- zircon-type tantalum borate, temperature: 300: Boltzmann equation in r²SCAN average lattice thermal conductivity at 300 K (r2SCAN) 46.1 W/(m·K), lattice thermal conductivity along the least conductive direction at 300 K (BTE, r2SCAN) 43.13 W/(m·K), lattice thermal conductivity anisotropy ratio κ_max/κ_min at 300 K (BTE, r2SCAN) 1.21, average relative linewidth ⟨Γ/ω⟩ at 300 K from the r2SCAN phonon Boltzmann equation 0.65 %, Wigner coherence term as a fraction of the total lattice thermal conductivity at 300 K (r2SCAN, Boltzmann transport) 0.99 %
- Zn6GeO8 (P-42m, #111), temperature: 300: Boltzmann equation in r²SCAN average lattice thermal conductivity at 300 K (r2SCAN) 17.3 W/(m·K), lattice thermal conductivity along the least conductive direction at 300 K (BTE, r2SCAN) 15.90 W/(m·K), lattice thermal conductivity anisotropy ratio κ_max/κ_min at 300 K (BTE, r2SCAN) 1.13, average relative linewidth ⟨Γ/ω⟩ at 300 K from the r2SCAN phonon Boltzmann equation 1.00 %, Wigner coherence term as a fraction of the total lattice thermal conductivity at 300 K (r2SCAN, Boltzmann transport) 1.27 %
- RbNb3O8 (P21/m), temperature: 300: Boltzmann equation in r²SCAN (remark: relaxed again to a volume 8% smaller than its try's) average lattice thermal conductivity at 300 K (r2SCAN) 1.24 W/(m·K), lattice thermal conductivity along the least conductive direction at 300 K (BTE, r2SCAN) 0.58 W/(m·K), lattice thermal conductivity anisotropy ratio κ_max/κ_min at 300 K (BTE, r2SCAN) 3.10, average relative linewidth ⟨Γ/ω⟩ at 300 K from the r2SCAN phonon Boltzmann equation 3.56 %, Wigner coherence term as a fraction of the total lattice thermal conductivity at 300 K (r2SCAN, Boltzmann transport) 25.22 %
- w-aluminum nitride, temperature: 300: Boltzmann equation in r²SCAN average lattice thermal conductivity at 300 K (r2SCAN) 337.0 W/(m·K), lattice thermal conductivity along the least conductive direction at 300 K (BTE, r2SCAN) 311.84 W/(m·K), lattice thermal conductivity anisotropy ratio κ_max/κ_min at 300 K (BTE, r2SCAN) 1.12, average relative linewidth ⟨Γ/ω⟩ at 300 K from the r2SCAN phonon Boltzmann equation 0.19 %, Wigner coherence term as a fraction of the total lattice thermal conductivity at 300 K (r2SCAN, Boltzmann transport) 0.03 % [measured: thermal conductivity = 180 W/(m K) (ceramic, sintered)]
- chalcopyrite BeGeP2, temperature: 300: Boltzmann equation in r²SCAN average lattice thermal conductivity at 300 K (r2SCAN) 67.5 W/(m·K), lattice thermal conductivity along the least conductive direction at 300 K (BTE, r2SCAN) 66.39 W/(m·K), lattice thermal conductivity anisotropy ratio κ_max/κ_min at 300 K (BTE, r2SCAN) 1.05, average relative linewidth ⟨Γ/ω⟩ at 300 K from the r2SCAN phonon Boltzmann equation 0.21 %, Wigner coherence term as a fraction of the total lattice thermal conductivity at 300 K (r2SCAN, Boltzmann transport) 0.33 %
- LiNbO3-type zinc metatitanate, temperature: 300: Boltzmann equation in r²SCAN average lattice thermal conductivity at 300 K (r2SCAN) 5.23 W/(m·K), lattice thermal conductivity along the least conductive direction at 300 K (BTE, r2SCAN) 5.01 W/(m·K), lattice thermal conductivity anisotropy ratio κ_max/κ_min at 300 K (BTE, r2SCAN) 1.13, r2SCAN average phonon linewidth-to-frequency ratio at 300 K 3.4 %, Wigner coherence term as a fraction of the total lattice thermal conductivity at 300 K (r2SCAN, Boltzmann transport) 11.39 %
- AuAlO2 (R-3m, #166), temperature: 300: Boltzmann equation in r²SCAN average lattice thermal conductivity at 300 K (r2SCAN) 38.2 W/(m·K), lattice thermal conductivity along the least conductive direction at 300 K (BTE, r2SCAN) 34.64 W/(m·K), lattice thermal conductivity anisotropy ratio κ_max/κ_min at 300 K (BTE, r2SCAN) 1.15, average relative linewidth ⟨Γ/ω⟩ at 300 K from the r2SCAN phonon Boltzmann equation 0.79 %, Wigner coherence term as a fraction of the total lattice thermal conductivity at 300 K (r2SCAN, Boltzmann transport) 0.39 %
- KCaVO4 (P21/c, #14), temperature: 300: Boltzmann equation in r²SCAN average lattice thermal conductivity at 300 K (r2SCAN) 1.17 W/(m·K), lattice thermal conductivity along the least conductive direction at 300 K (BTE, r2SCAN) 0.83 W/(m·K), lattice thermal conductivity anisotropy ratio κ_max/κ_min at 300 K (BTE, r2SCAN) 1.70, average relative linewidth ⟨Γ/ω⟩ at 300 K from the r2SCAN phonon Boltzmann equation 5.40 %, Wigner coherence term as a fraction of the total lattice thermal conductivity at 300 K (r2SCAN, Boltzmann transport) 31.13 %